Within r2SCAN meta-GGA, Al<sub>4</sub>Ga<sub>2</sub>NiNa [P4/mmm] is found to have a room-temperature resistivity of 10.6 μΩ-cm.
BeZn8As6 [Pmma] was studied in r2SCAN meta-GGA, where its average volume per atom equals 19.8 Å^3/atom.
Within DFT (PBEsol), PdAuTlPb [P3m1] is found to have an elastic shear modulus of 18 GPa and a Young's modulus (Y) of 51 GPa.
GdTaO3 [Ima2] was studied in r2SCAN meta-GGA, where its calculated direct gap E<sub>g</sub>^dir equals 1.86 eV.
MgIn<sub>2</sub>Se<sub>4</sub> (magnesium indium selenide) [R-3m] was studied in HSE06 hybrid DFT, where its calculated direct gap E<sub>g</sub>^dir equals 1.29 eV.
Within r2SCAN+rVV10, In<sub>4</sub>Ba<sub>5</sub>Sb<sub>6</sub> [Pmmn] is found to have a lowest zone-centre optical mode frequency of 34 cm^-1, a frequency of the highest optical mode at the Γ point (LO–TO splitting included) of 184 cm^-1 and a mean wavenumber of the polar vibrational modes of 99 cm^-1.
Within HSE06 hybrid DFT, K<sub>2</sub>Sn<sub>6</sub>Si<sub>2</sub>B<sub>19</sub>N<sub>19</sub>PF<sub>27</sub> [P3] is found to have a calculated bandgap energy of 4.74 eV.
Ni<sub>2</sub>ZnO<sub>4</sub> [I4<sub>1</sub>/a] was studied in r2SCAN+U, where its calculated bandgap energy equals 0.19 eV.
TlK<sub>2</sub>Sb [Fm-3m] (temperature: 300, bands: hse06, doping: 19) was studied in r2SCAN's bands fitted to HSE06's (with spin-orbit coupling), where its signed HSE06+SOC energy gap of the underlying bands (negative = overlap) equals 0.48 eV.
Within r2SCAN, for the best-conducting or the mean polarisation, Al<sub>8</sub>Fe<sub>3</sub>CoN<sub>12</sub> [P3m1] (wavelength: 555, thickness: 200) (remark: above a zero of ε1 at 0.18 eV that is too damped to count) is found to have a lowest plasmon resonance energy (max-conductivity or avg. polarization) of 21.89 eV.
Within HSE06 hybrid DFT, Al4Rh2O9 [P-3c1] is found to have a magnetic moment of 0.00 μB/atom.
Within r2SCAN+rVV10, In<sub>4</sub>Os<sub>2</sub>Sc<sub>5</sub> [Pbam] is found to have a formation energy of -0.49 eV atom⁻¹.
Lu2ZrO5 [Cmc21] (gap: HSE06, wavelength: 589, thickness: 500) was studied in r2SCAN with independent particles and HSE06's gap, where its spread of the absorption onset energy E<sub>onset</sub> between polarisations equals 0.40 eV, its abs. coeff. (589 nm) equals 0.00 per μm, its photovoltaic efficiency limit for an absorber thickness of 500 nm equals 0.0 %, its ion-clamped dielectric constant within the independent-particle approximation (IPA) equals 3.55 and its Abbe value equals 48.1.
Within r2SCAN meta-GGA, HfMgS<sub>3</sub> [R3c] is found to have a bulk modulus K of 87 GPa.
MgPb<sub>4</sub>Se<sub>5</sub> [I4] was studied in r2SCAN+rVV10, where its bulk modulus K equals 50 GPa.
Within r2SCAN+rVV10, BiPtK [P-6m2] is found to have an elastic shear modulus of 11 GPa and a Young's modulus (Y) of 30 GPa.